Task: estimate the PBEsol ΔSCF on r2SCAN+rVV10 geometries result for a Si atom (in SiH2; bonded to 2 H, and to 4 Mo of the surface) of the adsorbed product of the step SiH2Cl* → SiH2* + Cl* (earlier: SiH2Cl2 dissociates at its bond to Cl) on pristine molybdenum (110) substrate (θ = 0.89 nm⁻²) (remark: its lab check passed, but had no case like this; the product may have lower forms).
Answer: binding energy of the Si 2p3/2 photoemission line (zero at the Fermi level, calibrated using one measured line) 99.29 eV

Q: What does r2SCAN+rVV10//rev-vdW-DF2 give for the reaction Co(CH3CH(CH2)CH3)(tmeda)Cl* → Co(tmeda)Cl* + CH3CH(CH2)CH3* on Al/Co-terminated CoAl(110) (tmeda: tetramethylethylenediamine) (remark: this method puts whole depositions too far uphill; a bond is so stretched that an adsorbate may be little more than its pieces; the energy of spin polarization is rev-vdW-DF2's; the slab's lower magnetic state isn't used)?
A: The ΔE_rxn (species adsorbed separately) is -0.88 eV.

Task: estimate the RPBE//PBE0-D3(BJ) result for the gas-phase reaction CH3NHCHCH2 → CH3NCHCH2 + H (remark: not checked against measurements).
Answer: reaction enthalpy at 298 K 324.7 kJ mol⁻¹

Task: estimate the ωB97M-V/SMD//B3LYP-D4 result for the second transition state in the aqueous cleavage of the Si-N bond of Si(NHSiH3)2F-NHSiH3 (a cluster model of silicon nitride) by NH2OH (by its O) (3 further explicit waters, etchant at 1 mol/L, associative path; at this point: H transfer).
Answer: Wiberg bond index of the Si–N bond to the leaving group 0.78, IAO partial charge of the central Si 1.78 e and IAO charge q(N) of the leaving atom -1.17 e